First-principles data

compound	symmetry	case	functional	remark	result
InSrF₅	P1̄, No. 2	-	GW (G₀W₀@HSE06)	-	computed minimum direct band gap 8.025 eV
Zn₅Sr	P6/mmm, No. 191	-	PET-OMAD-S (machine-learned potential)	-	E_form -0.2 eV/atom
Zn₂KBO₃Cl₂	R32, No. 155	-	r2SCAN+D3(BJ)-ATM	without LO-TO splitting	highest Γ-point phonon frequency 1275 cm^-1
Pt₂Nb	Immm, No. 71	-	GAM	-	D(E) averaged from about 0.2 eV below to about 0.2 eV above EF 0.604 states/eV per atom; average Fermi velocity 5.557 10⁵ m/s; Drude ħω_p (rms average over x, y and z) 5.795 eV; bulk resistivity × MFP, directional mean 9.123 10⁻¹⁶ Ω m²
Sn₂VI₆	C2/m, No. 12	-	r2SCAN+rVV10	doubtful	CBM effective mass 1.51 m_e
MoMnTa₈	P1̄, No. 2	at 2.5 GPa	optB88-vdW	-	D(E) averaged from about 0.2 eV below to about 0.2 eV above EF 0.912 states/eV per atom
In₂S₂Se	Cc, No. 9	-	PET-OMat-S (machine-learned potential)	without LO-TO splitting	highest Γ-point phonon frequency 335 cm^-1
BiInY₆O₂	Fm3̄m, No. 225	+0.5% uniaxial strain along [110]	TASK	-	D(E) averaged from about 0.2 eV below to about 0.2 eV above EF 0.849 states/eV per atom
Sc2CuSi2	P4/mbm	-	HSE	-	lowest zone-centre optic mode frequency (negative when imaginary) 96.70 cm^-1
PdLa₂Mg₂	I4/mmm, No. 139	-	vdW-DF-C09	doubtful	D(E) averaged from about 0.2 eV below to about 0.2 eV above EF 0.881 states/eV per atom
ordered Al₀.₅Ga₀.₅Se₀.₅S₀.₅	Pm, No. 6	-	HSE06+D3	-	Ga–neighbour distance averaged over the 4 closest atoms 2.444 Å; Al–neighbour distance averaged over the 4 closest atoms 2.388 Å
PbO₂ (lead dioxide)	P4₂/mnm, No. 136	on the lattice of SnO2	r²SCAN	-	average nearest-neighbor distance 2.047 Å; ⟨dNN⟩ (Pb site, 6-fold coordination) 2.068 Å